When BaPtAuBiSb in #11 is calculated with SevenNet-l3i5 (machine-learned potential), the E_f is -0.67 eV atom⁻¹.